Formula, Symmetry, Case, Theory, Remark, Result
olivine-type NaSmGeO4, -, temperature: 600 K, DFT (r2SCAN), -, phonon frequency below which 50% of the heat is carried 51 cm-1; phonon frequency below which 90% of the heat is carried 168 cm-1
Li2CrVO4, C2/m, -, r2SCAN+U, without LO-TO splitting, ω_max(Γ) 596 cm-1
Bi2MgSnO6, R3, p-type carriers, HSE06 with spin–orbit coupling, -, thermoelectric power (TEP) at 600 K with doping of 1e+18 per cubic centimetre 800 μV/K; thermoelectric power (TEP) at 600 K with doping of 1e+19 per cubic centimetre 601 μV/K; thermoelectric power (TEP) at 600 K with doping of 1e+20 per cubic centimetre 403 μV/K; thermoelectric power (TEP) at 600 K with doping of 1e+21 per cubic centimetre 210 μV/K
GeO2, C2, -, DFT (r2SCAN), -, frequency of the highest polar LO mode 983 cm-1
CuZn2GaTe4, I-42m, p-type carriers, r2SCAN with spin–orbit coupling, "The undoped crystal's own electrons and holes change the coefficient by 10 μV/K or more up to 10¹⁸ per cm³ at 900 K, and the second set's often at heavier doping and lower temperature too. Those values hang on the gap, and on giving electrons and holes the same relaxation time. r2SCAN usually makes a gap too narrow. HSE06 gives these bands a gap of 1.54 eV", thermoelectric power (TEP) at 300 K with doping of 1e+18 per cubic centimetre 443 μV/K; thermoelectric power (TEP) at 300 K with doping of 1e+19 per cubic centimetre 252 μV/K; thermoelectric power (TEP) at 300 K with doping of 1e+20 per cubic centimetre 96 μV/K; thermoelectric power (TEP) at 300 K with doping of 1e+21 per cubic centimetre 32 μV/K
ScI3, R-3, temperature: 300 K, r2SCAN+rVV10, -, κL ∥ a (within one 100 nm grain) 1.3 W/(m K); lattice thermal conductivity κL of an individual 100 nm crystallite along the b axis 1.3 W/(m K); lattice contribution to the thermal conductivity along c within one grain of size 100 nm 0.41 W/(m K)
CaNiO3, P63mc, -, DFT (r2SCAN), -, ordinary index of refraction no (E ⊥ c) 2.194; refractive index nc (E ∥ c) 2.868
InBi, P4/nmm, -, DFT (r2SCAN), -, phonon energy at 50% accumulation of the 77 K electrical resistivity 4.8 meV
Ag2Cr2O7, P-1, holes, HSE06 with spin–orbit coupling, -, maximum S²σ/τ at 300 K 13 ×10¹⁰ W/(m K² s); maximum S²σ/τ at 600 K 16 ×10¹⁰ W/(m K² s); maximum S²σ/τ at 900 K 17 ×10¹⁰ W/(m K² s)
V2O3, P-1, -, r2SCAN+U, without LO-TO splitting, ω_max(Γ) 658 cm-1
MoSI, F-43m, temperature: 600 K, DFT (r2SCAN), -, cubic-to-harmonic force ratio in percent at classical thermal displacements 18; percent of heat-carrying phonon scattering due to four-phonon processes 6; percentage of lattice thermal conductivity from wave-like tunnelling 5
Y4Te3Se4, C2/m, p-type carriers, HSE06 with spin–orbit coupling, -, thermoelectric power (TEP) at 300 K with doping of 1e+18 per cubic centimetre 582 μV/K; thermoelectric power (TEP) at 300 K with doping of 1e+19 per cubic centimetre 386 μV/K; thermoelectric power (TEP) at 300 K with doping of 1e+20 per cubic centimetre 207 μV/K; thermoelectric power (TEP) at 300 K with doping of 1e+21 per cubic centimetre 79 μV/K
PbCuAsO4, P-1, temperature: 600 K, DFT (r2SCAN), -, phonon frequency below which 50% of the heat is carried for a grain size of 100 nm 35 cm-1; phonon frequency below which 90% of the heat is carried for a grain size of 100 nm 236 cm-1
Pu2O2S, P-3m1, -, DFT (r2SCAN), -, formation enthalpy -3.12 eV per atom
Lu3TaO7, P-1, electrons, HSE06 with spin–orbit coupling, -, thermoelectric power (TEP) at 300 K with doping of 1e+18 per cubic centimetre -644 μV/K; thermoelectric power (TEP) at 300 K with doping of 1e+19 per cubic centimetre -446 μV/K; thermoelectric power (TEP) at 300 K with doping of 1e+20 per cubic centimetre -248 μV/K; thermoelectric power (TEP) at 300 K with doping of 1e+21 per cubic centimetre -71 μV/K
Ag3MnF8, C222, -, r2SCAN+U, "has imaginary modes; may be too low, without LO-TO splitting", maximum phonon wavenumber 632 cm-1